Simulation summary

Sc2IrO6 (P321) by HSE06 -> theoretical direct band gap 2.02 eV
Ba3FeTiN4 (Cmce) by r2SCAN -> theoretical direct band gap 1.22 eV
HBO2 (P212121) by HSE06 -> theoretical direct band gap 9.22 eV
Na2ZnOF2 (Cmc21) by r2SCAN -> theoretical direct band gap 3.00 eV
Rb2CuVO4 (F-43m) by r2SCAN -> theoretical direct band gap 1.97 eV
Si3BC3S (P-3m1) by HSE06 -> theoretical direct band gap 3.33 eV
SrLa2CuO5 (C2/m) by r2SCAN -> theoretical direct band gap 1.55 eV
MgNi4MnO7 (C2/m) by HSE06 -> theoretical direct band gap 2.95 eV, calculated density 5.70 g cm⁻³